Calculated properties

Within ωB97X-D3(BJ), gaseous HfCl3(NEt2)⁻ (doublet, anion of: trichloro(diethylamido)hafnium) is found to have a max. bond angle Cl-Hf-N of 133 deg.

gaseous HfCl3(NEtMe) (name: trichloro(ethylmethylamido)hafnium) was studied in ωB97X-D3(BJ), where its max. bond angle Cl-Hf-N equals 108 deg.

Within ωB97X-D3(BJ), gaseous HfCl4(NCMe)⁻ (doublet, anion of: (acetonitrile)tetrachlorohafnium) is found to have a max. bond angle Cl-Hf-N of 169 deg.

gaseous HfCl3(NC4H8)⁻ (doublet, anion of: trichloro(pyrrolidino)hafnium) was studied in ωB97X-D3(BJ), where its max. bond angle Cl-Hf-N equals 137 deg.

Within ωB97X-D3(BJ), gaseous HfCl4(NHMe2)⁻ (doublet, anion of: tetrachloro(dimethylamine)hafnium) is found to have a max. bond angle Cl-Hf-N of 155 deg.